First-principles data

crystal & space group & method & calculated difference between the direct and fundamental G0W0 band gaps without excitonic effects [eV] \\
\hline
C6H8N4S & C2/c & G₀W₀@r2SCAN & 0.03 \\